First-principles data

compound  case  method  remark  log10 of the rate constant of crossing the barrier in s⁻¹ (from the adsorbed state, 100 °C)  log10 of the rate constant of crossing the barrier in s⁻¹ (from the adsorbed state, 200 °C)  log10 of the rate constant of crossing the barrier in s⁻¹ (from the adsorbed state, 300 °C)  log10 of the rate constant of crossing the barrier in s⁻¹ (from the adsorbed state, 400 °C)
α-cristobalite SiO2(101) slab with 4.9 single Si–OH groups per square nanometer of surface  reaction O-H* + Si(OEt)4 + H2O → O-Si(OEt)3* + EtOH + H2O (first ligand exchange), 1.63 nm² supercell  transition-state theory on rev-vdW-DF2//r2SCAN+rVV10  r2SCAN+rVV10 missed its lab check on barriers; a higher saddle may lie on the way  -3.1  0.0  2.0  3.4